Simulation summary

* amorphous Ga-Zn oxide (Ga:Zn = 1:5), Zn atom (bonded to 5 O; to 4 O without the defect; 3.71 Å from the defect) at interstitial H (charge -1; as a hydroxyl; nearest metals Zn at 2.5 Å, Zn at 2.5 Å, Zn at 2.8 Å, Zn at 2.9 Å and Ga at 3.0 Å): HSE06 on r²SCAN geometries (remark: such values missed their lab check; a learned potential made the glass; metals trap two of the electrons, and in HSE06 such forms are almost never as stable as charge +1; includes a lasting rearrangement of the glass) nuclear quadrupole coupling constant C_Q of ⁶⁷Zn 20.1 MHz
* amorphous indium zinc oxide with an atomic In:Zn ratio of 1:2, Zn atom (neighbours O at 1.94, 2.02, 2.05 and 2.23 Å; H at 1.66 Å; nearest metal In at 2.90 Å; 1.66 Å from the defect) at an O vacancy holding two H (charge 0; as two H on metals; the missing O was bonded to 2 In and 1 Zn; nearest metals Zn at 1.8 Å, In at 1.9 Å, In at 2.4 Å, In at 3.1 Å and Zn at 3.6 Å): DFT (r2SCAN) (remark: such values missed their lab check; a learned potential made the glass) nuclear quadrupole coupling constant C_Q of ⁶⁷Zn -8.2 MHz, η_Q 0.81
* amorphous gallium zinc oxide with an atomic Ga:Zn ratio of 1:2, Zn atom (bonded to 4 O; 3.36 Å from the defect) at an O vacancy (charge +2; the missing O was bonded to 2 Ga and 2 Zn; nearest metals Zn at 2.1 Å, Ga at 2.2 Å, Ga at 2.5 Å, Zn at 2.6 Å and Zn at 3.1 Å): DFT (r2SCAN) (remark: such values missed their lab check; a learned potential made the glass; includes a lasting rearrangement of the glass) nuclear quadrupole coupling constant C_Q of ⁶⁷Zn 33.0 MHz, η_Q 0.65
* amorphous indium zinc oxide with an atomic In:Zn ratio of 1:1, Zn atom (bonded to 4 O; 3.50 Å from the defect) at interstitial H (charge -1; as H on metal; nearest metals In at 1.8 Å, Zn at 2.6 Å, In at 3.1 Å, Zn at 3.1 Å and Zn at 3.1 Å): HSE06 on r²SCAN geometries (remark: such values missed their lab check; a learned potential made the glass; usually not the lowest form at this charge) nuclear quadrupole coupling constant C_Q of ⁶⁷Zn -20.2 MHz
* amorphous In-Zn oxide (In:Zn = 1:3), Zn atom (bonded to 4 O; 3.21 Å from the defect) at an O vacancy holding one H (charge +1; as H on metal; the missing O was bonded to 1 In and 3 Zn; nearest metals Zn at 1.7 Å, Zn at 2.2 Å, In at 2.2 Å, Zn at 2.5 Å and Zn at 3.2 Å): DFT (r2SCAN) (remark: such values missed their lab check; a learned potential made the glass) nuclear quadrupole coupling constant C_Q of ⁶⁷Zn 25.4 MHz, η_Q 0.29
* amorphous InGaZnO_x (In/Ga/Zn molar ratio 2/1/3), Zn atom (bonded to 4 O at 1.92 to 2.03 Å), defect-free, quenched sample 5: r²SCAN with semicore states (remark: such values missed their lab check; a learned potential made the glass) nuclear quadrupole coupling constant C_Q of ⁶⁷Zn 25.0 MHz
* amorphous indium zinc oxide with an atomic In:Zn ratio of 2:1, Zn atom (bonded to 5 O; 2.36 Å from the defect) at interstitial H (charge -1; as a hydroxyl; nearest metals Zn at 2.4 Å, Zn at 2.5 Å, Zn at 2.5 Å, Zn at 2.6 Å and In at 3.0 Å): DFT (r2SCAN) (remark: such values missed their lab check; a learned potential made the glass; it may ionize in a larger cell; metals trap two of the electrons, and in HSE06 such forms are almost never as stable as charge +1) nuclear quadrupole coupling constant C_Q of ⁶⁷Zn -11.5 MHz, η_Q 0.55
* amorphous InGaZnO_x (In/Ga/Zn molar ratio 1/3/6), Zn atom (bonded to 4 O; 2.56 Å from the defect) at interstitial H (charge -1; as a hydroxyl; nearest metals Ga at 2.3 Å, Zn at 2.3 Å, Zn at 2.6 Å, Zn at 2.7 Å and Zn at 2.8 Å): DFT (r2SCAN) (remark: such values missed their lab check; a learned potential made the glass; metals trap two of the electrons, and in HSE06 such forms are almost never as stable as charge +1) nuclear quadrupole coupling constant C_Q of ⁶⁷Zn -20.2 MHz, η_Q 0.84
* amorphous indium zinc oxide with an atomic In:Zn ratio of 1:5, Zn atom (neighbours O at 1.91, 1.94 and 2.03 Å; H at 1.65 Å; nearest metal Zn at 2.86 Å; 1.65 Å from the defect) at interstitial H (charge -1; as H on metal; nearest metals Zn at 1.7 Å, Zn at 1.7 Å, Zn at 2.1 Å, Zn at 2.6 Å and In at 3.1 Å): LAK on r²SCAN geometries (remark: such values missed their lab check; a learned potential made the glass; usually not the lowest form at this charge) nuclear quadrupole coupling constant C_Q of ⁶⁷Zn -18.2 MHz, η_Q 0.62
* amorphous InGaZnO_x (In/Ga/Zn molar ratio 1/1/4), Zn atom (bonded to 4 O; 2.98 Å from the defect) at interstitial H (charge -1; as a hydroxyl; nearest metals Ga at 2.5 Å, Zn at 2.6 Å, Zn at 2.6 Å, Zn at 2.9 Å and Ga at 2.9 Å): HSE06 on r²SCAN geometries (remark: such values missed their lab check; a learned potential made the glass; it may ionize in a larger cell; metals trap two of the electrons, and in HSE06 such forms are almost never as stable as charge +1) nuclear quadrupole coupling constant C_Q of ⁶⁷Zn 15.3 MHz
* amorphous gallium zinc oxide with an atomic Ga:Zn ratio of 2:1, Zn atom (bonded to 6 O; 3.43 Å from the defect) at an O vacancy holding two H (charge +2; as one H on metal and a hydroxyl; the missing O was bonded to 2 Ga and 2 Zn; nearest metals Ga at 1.7 Å, Ga at 2.3 Å, Zn at 2.4 Å, Zn at 2.5 Å and Ga at 3.5 Å): DFT (r2SCAN) (remark: such values missed their lab check; a learned potential made the glass) nuclear quadrupole coupling constant C_Q of ⁶⁷Zn 18.6 MHz, η_Q 0.61